Compound	System	Theory	Remark	Change in electron barrier height at the top interface relative to the stoichiometric interface [eV]
zero-bias junction of FE Hf0.5Zr0.5O2(001) (Pca2_1) with Ti-terminated TiN(111) on both sides	ordered-alloy film of 8 cation layers, rocksalt TiN strained to the film lattice, monodomain with sharp interfaces, P relative to cubic fluorite, 1/6 O added per outermost cation at the top interface, P directed away from the top electrode	TASK on r2SCAN+rVV10 geometries	not checked against measurements; the film became distorted at an interface; the reference film became distorted at an interface	-0.06